Simulation summary

At the DD-r2SCANH with spin-orbit coupling level, NaSrCuC4 [R3m] shows a calculated energy gap of 5.02 eV.
At the r²SCAN level, CrMnB8 [P2/m] shows a bulk modulus B of 281 GPa.
According to r2SCAN+U, BaY2NiO5 [Immm] has a net spin moment of 0.00 μB/atom.
According to r²SCAN, ordered Cs$_{0.5}$K$_{0.5}$MnN$_{2}$ [#216] has an atomic volume of 15.8 Å^3/atom.
At the r²SCAN level, LiRh$_{2}$AsO$_{6}$ [#12] shows a ρ of 5.68 g/cm³, an E$_{compound}$ − E$_{competing}$ phases of 39 meV per atom and a cohesive energy (E$_{coh}$) of 4.50 eV/atom.
According to DD-r2SCANH with spin-orbit coupling, LaCdAsO [P4/nmm] has a calculated energy gap of 2.00 eV.
According to r²SCAN, Sr$_{2}$Fe$_{2}$OS$_{2}$F$_{2}$ [#139] has a degree of spin polarisation of a current flowing in the best direction of 0.0 %, a max. AM spin splitting of 0.00 eV, a mean altermagnetic band splitting of 0.000 eV and an E(lowest non-altermagnetic order) − E(lowest altermagnetic order) of -25.5 meV per magnetic atom.
According to GGA-PBE, tetragonal Rb2PdI2Br4 [I4/mmm] has a formation enthalpy of -0.92 eV/atom.
At the r²SCAN level, TiMnFeAl [#216] shows a ρ of 5.60 g/cm³, an E$_{compound}$ − E$_{competing}$ phases of -2 meV per atom, a cohesive energy (E$_{coh}$) of 4.35 eV/atom and an electronic DOS g(E$_{F}$) of 0.43 per eV per atom.
According to HSE, Ba$_{3}$(AsO$_{4}$)As [#160] has a calculated direct band gap of 2.07 eV.
According to HSE, CsCuZn2Se3 [P42/mmc] has a calculated energy gap of 1.25 eV.
At the r2SCAN+rVV10 level, CsK4Cl5 [P4/nmm] shows a ρ of 2.36 g/cm³, an E$_{compound}$ − E$_{competing}$ phases of 31 meV per atom and a cohesive energy (E$_{coh}$) of 3.37 eV/atom.
At the HSE level, SrGe$_{2}$Br$_{4}$ [#164] shows a calculated direct band gap of 0.24 eV.
According to r2SCAN+U, Na$_{4}$FeI$_{6}$F [#216] has a maximum on-site magnetic moment of 3.94 μ_B, a magnetisation μ$_{0M}$ of 0.00 T and a min(E$_{non}$-FM) − E$_{FM}$ of -10 meV per magnetic atom.
At the PBEsol, fully quasi-harmonic level, HfIrAl [Pnma] shows a direction-averaged CLTE (PBEsol, full QHA, T = 300 K) of 6.9 10⁻⁶/K.
According to r2SCAN+rVV10, PbSnTa2O8 [Cc] (no spin) has a ρ of 8.77 g/cm³ and a cohesive energy (E$_{coh}$) of 6.34 eV/atom.
At the r2SCAN+rVV10 level, ScBe$_{3}$P$_{3}$ [#194] shows a net spin moment of 0.00 μB/atom.
At the spin-polarised G0W0@HSE06 (with PBE+U's spin-orbit coupling added) level, AgNiF$_{3}$ [#63] shows an energy separation between spin-up and spin-down conduction band minima from one-shot GW on HSE06 with spin-orbit interaction of 0.00 eV, an E$_{g}$ (HSE06+G0W0+SOC) of 5.26 eV and a HSE06+G0W0+SOC energy of the lowest empty d level relative to the conduction band minimum of 2.27 eV.
According to r²SCAN, Sr(OH)$_{2}$·2H$_{2}$O [#8] has an atomic volume of 9.3 Å^3/atom.
At the r²SCAN level, EuGaAlS4 [Ama2] (remark: the magnetic order is undecided) shows a maximum on-site magnetic moment of 6.89 μ_B, a magnetisation μ$_{0M}$ of 0.50 T and a min(E$_{non}$-FM) − E$_{FM}$ of 0.0 meV per magnetic atom.
According to r²SCAN, CsRu(AsO4)2 [C2/m] has an atomic volume of 16.5 Å^3/atom.
According to r²SCAN, TiCoAuIn [#129] has a formation enthalpy of -0.31 eV/atom.
According to GGA-PBE, BaAuF [#11] has a net spin moment of 0.00 μB/atom.
At the r²SCAN level, UTi$_{2}$N$_{2}$ [#164] shows a ρ of 9.13 g/cm³, an E$_{compound}$ − E$_{competing}$ phases of 178 meV per atom, a cohesive energy (E$_{coh}$) of 6.27 eV/atom and an electronic DOS g(E$_{F}$) of 0.60 per eV per atom.
At the HSE level, LiNbO3-type LiOsO3 [R3c] shows a net spin moment of 0.00 μB/atom.
At the HSE level, Tl2Ba3O5Br2 [I4/mmm] shows a calculated direct band gap of 1.69 eV, a ρ of 6.97 g/cm³ and an E$_{compound}$ − E$_{competing}$ phases of 23 meV per atom.
According to an optimally tuned hybrid (PBE-based, with a spin-orbit correction), KLiMoO$_{4}$ [#198] has a calculated optimally tuned hybrid-functional separation between the lowest direct gap and the fundamental gap of 0.01 eV.
According to r²SCAN, MnIr [#62] has a formation enthalpy of -0.35 eV/atom.
At the vdW-DF-cx level, β-CuI [#164] shows a formation enthalpy of -0.11 eV/atom. Experimentally, CuI (F-43m) has a formation enthalpy of -67.8 kJ/mol, or -0.351 eV/atom (298.15 K).
According to r2SCAN+U, Cs2CrO3 [Cmcm] has a ρ of 4.52 g/cm³.
According to DD-RSH-CAM with spin-orbit coupling, Tl2SiCl6 [Fm-3m] has an offset of the lowest direct gap above the band gap calculated with DD-RSH-CAM of 0.76 eV.
According to r2SCAN+U, Co$_{8}$O$_{3}$(PO$_{4}$)$_{4}$Cl [#1] has a ρ of 4.07 g/cm³ and an E$_{compound}$ − E$_{competing}$ phases of 41 meV per atom.